Computed values

## Cs$_{3}$WAsSe$_{3}$ in No. 62
hybrid DFT (HSE06) results
calculated band gap: 2.07 eV